DFT results

We ran detailed balance with unit sticking on optB88-vdW//rev-vdW-DF2 on SiBrCl3* on TiSi2(131) (C54 phase, Si/Ti termination, cell with a < b < c) (remark: the same calculation in rev-vdW-DF2 missed its lab check on binding energies) and found that its log10 of the rate constant for desorption in s⁻¹ at 200 °C is 6.0, its log10 of the rate constant for desorption in s⁻¹ at 300 °C is 7.7 and its log10 of the rate constant for desorption in s⁻¹ at 400 °C is 8.8. When the Al(acac)(CH3)2 adsorbate on the (211) facet of rhodium (acac: acetylacetonate) is calculated with detailed balance with unit sticking on rev-vdW-DF2 (remark: this method missed its lab check on binding energies; some starts fell apart, so it may be short-lived), the log10 of the rate constant for desorption in s⁻¹ at 200 °C is -4.6, the log10 of the rate constant for desorption in s⁻¹ at 300 °C is -0.5 and the log10 of the rate constant for desorption in s⁻¹ at 400 °C is 2.4. When Al(CH3)3* on Al-terminated Al3Ti(110) is calculated with detailed balance with unit sticking on optB88-vdW//rev-vdW-DF2 (remark: the same calculation in rev-vdW-DF2 missed its lab check on binding energies; some starts fell apart, so it may be short-lived), the log10 of the rate constant for desorption in s⁻¹ at 200 °C is 9.4, the log10 of the rate constant for desorption in s⁻¹ at 300 °C is 10.8 and the log10 of the rate constant for desorption in s⁻¹ at 400 °C is 11.9. We ran detailed balance with unit sticking on r²SCAN+rVV10//rev-vdW-DF2 on SiH4 on the Co/Si-terminated (100) surface of CoSi (remark: the same calculation in rev-vdW-DF2 missed its lab check on binding energies; the slab's lower magnetic state isn't used) and found that its log10 of the rate constant for desorption in s⁻¹ at 200 °C is 2.1, its log10 of the rate constant for desorption in s⁻¹ at 300 °C is 4.5 and its log10 of the rate constant for desorption in s⁻¹ at 400 °C is 6.1. When SiI3OC(CH3)(CHC(CH3)(O)) adsorbed on Si-terminated CoSi2(111) is calculated with detailed balance with unit sticking on optB88-vdW//rev-vdW-DF2 (remark: the same calculation in rev-vdW-DF2 missed its lab check on binding energies; a lower, chelated state may have been missed), the log10 of the rate constant for desorption in s⁻¹ at 200 °C is 5.0, the log10 of the rate constant for desorption in s⁻¹ at 300 °C is 7.6 and the log10 of the rate constant for desorption in s⁻¹ at 400 °C is 9.5. We ran detailed balance with unit sticking on rev-vdW-DF2 on WO2I2 adsorbed on W(110) (remark: this method missed its lab check on binding energies; some starts fell apart, so it may be short-lived) and found that its log10 of the rate constant for desorption in s⁻¹ at 200 °C is -38.4, its log10 of the rate constant for desorption in s⁻¹ at 300 °C is -28.5 and its log10 of the rate constant for desorption in s⁻¹ at 400 °C is -21.6. When SiO on the Al/Rh-terminated (110) surface of RhAl is calculated with detailed balance with unit sticking on r²SCAN+rVV10//rev-vdW-DF2 (remark: the same calculation in rev-vdW-DF2 missed its lab check on binding energies), the log10 of the rate constant for desorption in s⁻¹ at 200 °C is -16.4, the log10 of the rate constant for desorption in s⁻¹ at 300 °C is -10.7 and the log10 of the rate constant for desorption in s⁻¹ at 400 °C is -6.7. We ran detailed balance with unit sticking on rev-vdW-DF2 on Ir(211) with adsorbed BH2OC(CH3)(CHC(CH3)(O)) (remark: this method missed its lab check on binding energies; a bond is so stretched that an adsorbate may be little more than its pieces; some starts fell apart, so it may be short-lived) and found that its log10 of the rate constant for desorption in s⁻¹ at 200 °C is -10.6, its log10 of the rate constant for desorption in s⁻¹ at 300 °C is -5.6 and its log10 of the rate constant for desorption in s⁻¹ at 400 °C is -2.1.